Simulation summary

Compound & Symmetry & Case & Method & Remark & Result \\
\hline
O-deficient, Mg-doped monoclinic Hf$_{0.5}$Zr$_{0.5}$O$_{2}$ (P21/c), 6.25% of cation sites holding Mg and 3.12% of O sites empty for charge neutrality & - & lattice-matched to the polar phase's (111) plane under +2% biaxial strain, own minimum-energy orientation, cation disorder from a single Hf$_{15}$Zr$_{15}$Mg$_{2}$O$_{62}$ SQS & LDA & not checked against measurements & shortest edge of the pseudocubic cell 4.913 Å; middle edge of the pseudocubic cell 5.072 Å; longest edge of the pseudocubic cell 5.255 Å \\
otherwise Cl-covered Si(001)-2×1 & - & reaction SiH2I2(g) → SiH2I* + I* (dissociative adsorption) at the two atoms of one dimer (bare Si and bare Si), 2.36 nm² cell & HSE06-D3(BJ)//r2SCAN+rVV10 with a ωB97M-V cluster correction & r2SCAN+rVV10 missed its lab check on barriers & activation barrier (from the adsorbed state) 0.14 eV; transition-state energy (relative to the separated reactants) -0.97 eV; reverse barrier 1.70 eV \\
clean TiN(100) & - & reaction Ru(PhEt)(Et-chd) → Ru(PhEt)* + Et-chd* (Ru(PhEt)(Et-chd) = (1-ethyl-1,4-cyclohexadiene)(ethylbenzene)ruthenium) at a full inhibitor layer of butanethiol (bound by BuSH → C4H9S* + ½ H2; 5.6 per nm²), A = 1.78 nm², P = 10 Pa & transition-state theory on optB88-vdW//r2SCAN+rVV10 & not checked against measurements; from a constrained structure, not a true saddle; its electronic state is in doubt; the final products' energy is unknown; the inhibitors move aside, over an unknown barrier; the reference layer relaxed to a lower form; with estimated vibrations & log10 of the net rate per site in s⁻¹, ignoring competing reactions (150 °C) -95.7; log10 of the net rate per site in s⁻¹, ignoring competing reactions (250 °C) -77.6; log10 of the net rate per site in s⁻¹, ignoring competing reactions (350 °C) -65.4 \\
alpha-quartz O$_{2}$Si & P3$_{2}$21 & C on the O site (C$_\text{O}$), charge +1, spin 1/2, about C1 symmetry, nucleus: O with 2 Si at 1.61 Å, 2.84 Å from the atom with the most spin & HSE06 & this charge is never the stable one & net p spin on the atom (in its PAW sphere) 0.016 electrons \\
amorphous InGaZnO$_{4}$ generated with a cooling rate of 3 K/ps & - & O atom (bonded to 3 Ga; 2.80 Å from the defect) at an O vacancy holding one H (charge +1; as H on metal; the missing O was bonded to 2 Ga and 2 Zn; nearest metals Zn at 1.6 Å, Zn at 2.2 Å, Ga at 2.3 Å, Ga at 2.6 Å and Ga at 3.5 Å) & r²SCAN & such values missed their lab check; a learned potential made the glass & quadrupole coupling C_Q of ¹⁷O 6.08 MHz; field-gradient asymmetry η 0.46 \\
gaseous HfCl2(NEtMe)⁻ & - & singlet, anion of: dichloro(ethylmethylamido)hafnium & ωB97X-D3(BJ) & - & zero-point energy 3.035 eV \\
reaction Ru(CH2CHCHCH2)(CO)3(g) → Ru(s) + 4 C(s) + 3/2 CO2(g) + 3/2 CH4(g) & - & - & rev-vdW-DF2 & this method missed its lab check, putting depositions too far uphill & electronic reaction energy -3.34 eV; reaction free energy with each gas at 1 bar (200 °C) -4.27 eV; reaction free energy with each gas at 1 bar (300 °C) -4.46 eV; reaction free energy with each gas at 1 bar (400 °C) -4.63 eV \\
chlorinated α-Al2O3(0001), with 5.1 terminal Cl and 5.1 bridging OH per nm² & - & etch step *AlCl + *OH + HCl(g) → *AlCl-Cl + H2O(g) (HCl turning OH into H2O), 1.37 nm² cell & r2SCAN+rVV10 & - & length of the new Al-Cl bond in the product 2.15 Å \\
Pt(111) with adsorbed PtF$_{5}$ & - & - & r2SCAN+rVV10//rev-vdW-DF2 & the same calculation in rev-vdW-DF2 missed its lab check on binding energies & harmonic free energy of adsorption at 10 Pa (200 °C) -2.83 eV; harmonic free energy of adsorption at 10 Pa (300 °C) -2.55 eV; harmonic free energy of adsorption at 10 Pa (400 °C) -2.27 eV \\
pyridine adsorbed on fluorinated bixbyite In2O3(111), with 3.4 bridging F per nm² & - & molecularly adsorbed at 0.56 per nm² & r2SCAN+rVV10 & - & deformation energy of the surface 0.24 eV; deformation energy of the adsorbate 0.03 eV; interaction energy of the deformed adsorbate and surface -1.78 eV; nonlocal dispersion term of the adsorption energy -0.45 eV \\
Cu(111) (A1)/RuAl(110) (CsCl prototype) heterojunction & - & stacking listed from the bottom, 18:8 coincidence supercell, up to 1.3% strain, close-packed rows aligned & r2SCAN + Landauer transport & this method missed its lab check on sharp joins of pure metals; an idealized interface; it has moments that may be an artifact & specific resistance 1.05 fΩ m²; mean electron reflection probability (incident from the lower Cu) 52.1 %; mean electron reflection probability (incident from the upper RuAl) 60.7 %; Landauer conductance per area 0.5347 ×10¹⁵ S/m² \\
cubic AsB & - & S on the As site (S$_\text{As}$) & r²SCAN & - & Bader charge of the S atom (defect charge +1) -1.11 e; Bader charge of the S atom (defect charge 0) -1.09 e \\